Calculated properties

Rh2Ir7HgSn8Bi2 (space group R-3m, rhombohedral) by r²SCAN -> mass per unit volume 12.45 g/cc, cohesive energy of the solid 4.82 eV atom⁻¹, N(EF) 0.389 per eV per atom
PtP2O6 (space group C2/c) by r²SCAN -> mass per unit volume 4.69 g/cc, E_compound − E_competing phases 75 meV per atom, cohesive energy of the solid 5.02 eV atom⁻¹
Ba3SrGa2Sb2O12 (space group Pn-3m, cubic) by r²SCAN -> mass per unit volume 6.94 g/cc, E_compound − E_competing phases 17 meV per atom, cohesive energy of the solid 5.07 eV atom⁻¹
Cs4Li3MgSbTe3 (space group C2/m, monoclinic) by r2SCAN+rVV10 -> mass per unit volume 4.26 g/cc, cohesive energy of the solid 2.79 eV atom⁻¹
CaGeOSe2 (space group P212121) by r2SCAN+rVV10 -> mass per unit volume 4.24 g/cc, E_compound − E_competing phases 25 meV per atom, cohesive energy of the solid 4.49 eV atom⁻¹
Ba2Cu3Ag (space group Imm2) by r²SCAN -> mass per unit volume 6.13 g/cc, E_compound − E_competing phases 53 meV per atom, cohesive energy of the solid 3.16 eV atom⁻¹, N(EF) 0.47 per eV per atom
Ge4Re3Te3 (space group Im-3m, cubic) by r2SCAN+rVV10 -> mass per unit volume 10.78 g/cc, E_compound − E_competing phases 171 meV per atom, cohesive energy of the solid 4.68 eV atom⁻¹
Rb3IrO5 (space group Cmcm, orthorhombic) by r²SCAN -> mass per unit volume 5.15 g/cc, E_compound − E_competing phases -61 meV per atom, cohesive energy of the solid 3.93 eV atom⁻¹